r2SCANh run on Cs2Mo3O10 (C2/c) finished: theoretical minimum direct band gap = 4.82 eV, theoretical band gap with SOC = 4.74 eV, density ρ = 4.07 g/cm3, formation energy ΔEcp relative to the most competing phases = -9 meV per atom